Simulation summary

With HSE06, we obtain for Mg2Y6Ga3Si (magnesium yttrium gallium silicide) (I4mm, tetragonal) ((001) plane strained biaxially by -2.4%) a theoretical band gap of 0.00 eV. Calculations on α-NbPd3 ([110]–[001] shear strain: +3.6%) with HSE06 yield a theoretical band gap of 0.00 eV. Calculations on InAl2BP4 (R3m, rhombohedral) (using the InAl2BAs4 cell parameters) with HSE06 yield a theoretical band gap of 0.76 eV. With HSE06, we obtain for the Ta-Nb-V compound TaNb2V2 (Cmcm, orthorhombic) (remark: doubtful: it relaxed to a cell whose proportions differ from the given one's by over 8%) a theoretical band gap of 0.00 eV. With HSE06, we obtain for the Mn-Fe-Pt compound MnFe2Pt (I4/mmm, tetragonal) (remark: not the ground state) a theoretical band gap of 0.00 eV. Calculations on SrInClBr2 (P21/m) with r²SCAN0 yield a theoretical band gap of 4.57 eV. Calculations on half-Heusler LiCdP (F-43m) with LDA yield a theoretical band gap of 0.67 eV. When it is measured, the band gap is 1.3 eV (half-Heusler). Calculations on Mn3Fe2RuNi3Ga3 (Imm2, orthorhombic) with r²SCAN+rVV10 yield a theoretical band gap of 0.00 eV. Calculations on Al6P5As (C222, orthorhombic) (3 GPa) with GGA-PBEsol yield a theoretical band gap of 1.26 eV. With LAK, we obtain for MgHgSn2As3P (P1, triclinic) ((001) plane strained biaxially by +1.5%) a theoretical band gap of 0.50 eV. Calculations on the W-Ni-Al compound WNi4Al3 (I4/mmm, tetragonal) with WC yield a theoretical band gap of 0.00 eV. Calculations on SnGe7Si4 (P1, triclinic) with N12-SX yield a theoretical band gap of 1.05 eV. With HSE06, we obtain for the Ti-Ta-Mg compound TiTaMg2 (P4/mmm, tetragonal) a theoretical band gap of 0.00 eV. With HSE06, we obtain for BaMg2S3 (barium magnesium sulfide) (Immm, orthorhombic) a theoretical band gap of 2.85 eV. Calculations on In4PAsSb2 (Pmm2, orthorhombic) with HSE03 yield a theoretical band gap of 0.18 eV. Calculations on the Hf-Ir-Co-In compound HfIrCoIn (Imm2, orthorhombic) with r²SCAN yield a theoretical band gap of 0.00 eV. Calculations on Sr3In4O9 (strontium indium oxide) (R3, rhombohedral) with HSE06 yield a theoretical band gap of 3.22 eV. With HSE12s, we obtain for HfNbN2 (hafnium niobium nitride) (Pmm2, orthorhombic) a theoretical band gap of 0.00 eV. With HSE06, we obtain for ZrNi2As2 (zirconium nickel arsenide) (I4/mmm, tetragonal) a theoretical band gap of 0.00 eV. Calculations on the Pt-Cu-Al compound Pt4CuAl3 (P4/mmm, tetragonal) (using the Ni4CuAl3 cell parameters) with HSE12s yield a theoretical band gap of 0.00 eV. Calculations on CsBrF2 (R-3m) (+0.75% biaxial strain in the (0001) plane) with vdW-DF-C09 yield a theoretical band gap of 2.74 eV. With GGA-PBEsol, we obtain for CuBO2 (C2/m, monoclinic) a theoretical band gap of 1.92 eV. Calculations on PbSi5 (lead silicide) (C2/m, monoclinic) with HSE06 yield a theoretical band gap of 0.53 eV. Calculations on Sc2AlN3 (scandium aluminum nitride) (C2/m, monoclinic) with evGW@r²SCAN yield a theoretical band gap of 1.67 eV.